Calculated properties

PBEsol predicts that the solute element In at the (111)-oriented free surface of cubic Rh [Fm-3m] (unreconstructed, with the B step (close-packed, with a triangular microfacet), on the vicinal (332) surface with terraces 12.3 Å wide, one In per 8.0 Å of step, with In as an adatom on the terrace, in an fcc hollow) has a vertical distance above the unrelaxed terrace plane of 2.17 angstrom and a shortest indium-rhodium distance of 2.71 angstrom.

rev-vdW-DF2 gives the reaction Co(iPr-amd)2(g) + 12 H2O2(g) → Co(s) + 12 CO2(g) + 4 HCN(g) + 27 H2(g) (iPr-amd: N,N'-diisopropylacetamidinate) (remark: this method missed its lab check, putting depositions too far uphill) a reaction energy from total electronic energies of -19.91 eV, a reaction Gibbs energy at 200 °C with all gaseous species at partial pressures of 1 bar of -43.53 eV, a reaction Gibbs energy at 300 °C with all gaseous species at partial pressures of 1 bar of -47.27 eV and a reaction Gibbs energy at 400 °C with all gaseous species at partial pressures of 1 bar of -51.06 eV.

r2SCAN predicts that vacancy-mediated migration of Nb in trigonal Ta2C [P-3m1] (on Ta's site, paired with a vacancy of Ta) (remark: not checked against measurements; activation energies built on it missed their lab check) has an in-plane migration barrier, (001) plane of 3.18 eV, an upper limit on the migration energy for diffusion in all three dimensions of 6.05 eV and a peak energy of the highest impurity–vacancy exchange step, measured from the most strongly bound impurity–vacancy pair of 2.64 eV.

HSE06 gives OH on S's site in free-standing monolayer WSSe (Janus 2H) (remark: such sites, shapes and spins missed their lab check) a total magnetic moment (spin only) in charge state +1 of 0.0 μ_B, a total magnetic moment (spin only) in charge state 0 of 1 μ_B and a total magnetic moment (spin only) in charge state -1 of 0.0 μ_B.

r2SCAN+rVV10 gives the reaction Hf(NMe2)4 → Hf(NMe2)3* + NMe2* (dissociative adsorption) on rutile-phase SnO2(110) without adsorbates (1.29 nm² cell) (remark: an electron probably moves on adsorption; charge probably enters the slab's conduction band, so it's sensitive to the k-mesh and method; sensitive to the slab's thickness; the surface has already gained unpaired spins) a ZPE(adsorbed state before reaction) − ZPE(separated reactants) of -0.02 eV.

HSE06 on r2SCAN+rVV10 geometries predicts that wurtzite GaN with Zn on 16.7% of the cation sites and Ti on 16.7% of the cation sites ((0001) film at +2% biaxial strain, one quasi-random Ga32Zn8Ti8N48 cell, lowest unconstrained path found for polarization reversal in 48 formula units) (remark: not checked against measurements) has an energy barrier for polarization reversal of 82.6 meV per formula unit.

rev-vdW-DF2 gives Mo(PF3)6 adsorbed on the I-precovered (3.6 nm⁻²), Si-terminated (112) surface of tetragonal MoSi2 (1.65 nm² cell) a longest molybdenum-phosphorus bond length in the adsorbate of 2.37 angstrom and a longest fluorine-phosphorus bond length in the adsorbate of 1.58 angstrom.

r2SCAN on HSE06 geometries predicts that Li on Al's site next to S on N's site in wurtzite AlN [P63mc] (charge +1, spin 1, about Cs symmetry, nucleus: Al with 4 N at 1.88 to 1.90 Å, 4.62 Å from the atom with the most spin, mean of 2 alike) (remark: the isotropic part lacks core polarization) has an isotropic ²⁷Al HFCC of 1.70 MHz and a ²⁷Al anisotropic hyperfine constant b (A∥ = a + 2b) of 0.51 MHz.

ωB97M-V/SMD//B3LYP-D4 gives silicon oxidation by aqueous H2SO5 in the cluster approximation (Si-Si bond of Si(SiH3)(OH)2-SiH3) (3 further explicit waters, etchant at 1 mol/L, its parts already together, one-step oxidation) (remark: this method missed its lab check; the change with temperature is unreliable) a maximum Gibbs energy rise from the reactants or any minimum to a later transition state at 80 °C of 104.2 kJ mol⁻¹, a log10 k (Eyring, per bond, k in s⁻¹, 80 °C, 1 M preassociated etchant) of -2.5, a maximum Gibbs energy rise from the reactants or any minimum to a later transition state at 130 °C of 113.8 kJ mol⁻¹ and a log10 k (Eyring, per bond, k in s⁻¹, 130 °C, 1 M preassociated etchant) of -1.8.

HSE06 ΔSCF on r2SCAN+rVV10 geometries predicts that a Si atom (in a molecule with no bond to the surface; bonded to N and 3 C) of intact adsorbed SiMe3(NMe2) on a-Si3N4 with 4.3 NH2 sites and 4.3 NH sites per nm² of surface (coverage 0.86 per nm²) (remark: its lab check passed, but had no case like this; one small patch, and a learned potential made the glass; the surface is metastable, as it has a lower form) has a BE(Si 2p3/2) relative to E_vac of the surface prior to adsorption (single-line experimental calibration) of 105.28 eV and a Si 2p3/2 binding energy shift relative to the substrate peak of 0.01 eV.

r2SCAN+rVV10 predicts that the reaction Si-O + HBr → Si-Br + H-O of one molecule with one Si-O bond in amorphous silicon oxycarbide with 9% C and no H (modelled as Si42C10O64) (at one 1.67 Å bond picked for a low product, with the attacked Si bonded to 4 O, and the leaving O to 2 Si at an angle of 133° to the bond, before the molecule comes) (remark: the glass is a bond-switching model) has a q_Bader(attacked Si) of 3.26 e and a leaving O Bader charge of -1.61 e.

r2SCAN+rVV10 predicts that monolayer WS2 with an adsorbed Re_5 cluster (lowest form found, unreacted with the surface) (remark: this method missed its lab check; rests on an intact structure that is metastable against reacting with the surface) has a ΔE of fission into supported clusters of size 3 and 2 of 5.34 eV.

PW6B95-D3(BJ)//ωB97X-D3(BJ) gives the gas-phase protolysis Ga(C2H5)3 + CH3C(O)OH → Ga(CH3C(O)O)(C2H5)2 + C2H6 a ΔH_rxn at 298 K of -173.3 kJ mol⁻¹.

r2SCAN on r2SCAN+rVV10 geometries gives one HF molecule in SiO2 (amorphous, ordinary density, from bond switching) (remark: not checked against measurements; the glass is a bond-switching model) an E_sol (most stable site, vs. free gas, < 0 if bound, median of 5 cells) of -0.43 eV.

optB88-vdW//rev-vdW-DF2 gives Al(CH3) adsorbed on Al-terminated Al3Ti(110) precovered with 5.7 Al(CH3) per nm² (1.4 nm² cell) (remark: the same calculation in rev-vdW-DF2 missed its lab check on clean surfaces; the layer has a lower arrangement that the search missed; the search may have missed a lower arrangement of the layer) an E_form (ref. Al(s), CH4(g), H2(g)) of 0.14 eV and an adsorption energy penalty vs. the clean surface (positive = weaker binding) of 0.19 eV.

r2SCAN predicts that an O atom (bonded to 2 In and 1 Ga; 3.94 Å from the defect) at an O vacancy with one H 3.7 Å away (charge -1; as H on metal; the missing O was bonded to 2 In and 2 Zn; the metals nearest to the vacant site are Zn at 1.8 Å, In at 2.0 Å, Zn at 2.3 Å, In at 2.7 Å and In at 3.4 Å) in amorphous mixed oxide of indium, gallium and zinc in the atomic proportions 5:1:6 (remark: such values missed their lab check; a learned potential made the glass; it may ionize in a larger cell; metals trap two of the electrons, and in HSE06 such forms are almost never as stable as charge +1) has a ¹⁷O QCC (C_Q) of 3.38 MHz and an EFG tensor asymmetry of 0.64.

harmonic transition-state theory on rev-vdW-DF2 predicts that the reaction SiH3N(CH3)2* → SiH2N(CH3)2* + H* on Si-terminated MnP-type RhSi(011) (axes b < a < c) precovered with 7.6 Cl per nm² (1.58 nm² cell) (remark: this method missed its lab check on clean surfaces' barriers; the layer rearranges into a higher form than its reference, and a lower one may exist; may be too fast, as any rise to the separated fragments isn't counted) has a log10 of the forward rate constant in s⁻¹ at 200 °C of 12.9, a log10 of the forward rate constant in s⁻¹ at 300 °C of 12.9, a log10 of the forward rate constant in s⁻¹ at 400 °C of 13.0 and a log10 γ (reaction probability per gas-phase collision with the surface, no blocking by the layer, 300 °C) of 0.0.

HSE06 gives O vacancy with added N near the amorphous SiO2/amorphous InGaZnO4 interface (model 2) (2.3 Å into the amorphous InGaZnO4 from interface 1) (remark: one site in one model) a net magnetic moment (spin only) in charge state +3 of 0.00 μ_B, a shortest bond length of the N atom, to O, charge state +3 of 1.418 angstrom and an IAO-based partial atomic charge on N at total charge +3 of -0.27 e.

r2SCAN+rVV10 predicts that an antiparallel bilayer of GaSe-type AlTe midway between AbbA BaaB and AbbA CbbC stacking (sites lettered from the bottom, anions in capitals) (remark: not checked against measurements) has an energy vs. the AbbA BaaB stacking of 16.86 meV per unit cell and a van der Waals gap (distance between facing atomic planes) of 3.753 angstrom.

LAK on r2SCAN geometries predicts that an In atom (bonded to 5 O; to 4 O without the defect; 2.67 Å from the defect) at interstitial H (charge -1; as a hydroxyl; nearest metals Zn at 2.5 Å, In at 2.6 Å, In at 2.6 Å, In at 2.7 Å and In at 3.1 Å) in amorphous In-Zn mixed oxide with a molar In-to-Zn ratio of 5:1 (remark: such values missed their lab check, which had only other elements; a learned potential made the glass; it may ionize in a larger cell; metals trap two of the electrons, and in HSE06 such forms are almost never as stable as charge +1; includes a lasting rearrangement of the glass) has a ¹¹⁵In nuclear quadrupole coupling constant (C_Q) of -190 MHz.

binary-encounter-Bethe (BEB) theory on G0W0 levels//ωB97X-D3(BJ) gives gaseous GeH3(OH) (name: hydroxygermane) (remark: not checked against measurements) a total electron ionization cross section at 100 eV of 6.26 Å², a total electron ionization cross section at 200 eV of 4.96 Å², a total electron ionization cross section at 500 eV of 2.90 Å² and a total electron ionization cross section at 1000 eV of 1.75 Å².

HISS + transition-state theory with r2SCAN prefactors predicts that interstitial hydrogen in amorphous indium hafnium oxide (In:Hf = 5:1) (155-atom sample no. 2) (remark: a learned potential made the glass; the activation energy is too high, to judge by measurements on In-Ga-Zn oxides) has a log10 of the defect diffusion coefficient in cm²/s for charge state +1 at 100 °C of -18.2, a log10 of the defect diffusion coefficient in cm²/s for charge state +1 at 200 °C of -14.5, a log10 of the defect diffusion coefficient in cm²/s for charge state +1 at 300 °C of -12.1 and a log10 of the defect diffusion coefficient in cm²/s for charge state +1 at 400 °C of -10.4.

LAK with a full core hole on r2SCAN geometries predicts that an O atom (neighbours Ga at 1.83 Å (which has 4 O), Ga at 1.84 Å (4 O), Ga at 1.95 Å (5 O)) in amorphous In-Ga oxide (In:Ga = 1:5) (defect-free, quenched sample 7, 1 eV broadening, energy scale calibrated to ZnO's measured peak) (remark: not checked against measurements; a learned potential made the glass) has a X-ray absorption cross-section σ at O K-edge peak 1 of 3 of 1.09 Mb, an O K-edge absorption cross section at the 2nd of 3 peaks of 0.82 Mb and a photoabsorption cross-section σ at the 3rd of 3 O K-edge peaks of 0.52 Mb.

ωB97M-V without VV10//ωB97X-D3(BJ) predicts that gaseous AlMe2(NC4H8) (name: dimethyl(pyrrolidino)aluminium) has a total dipole moment of 0.36 D.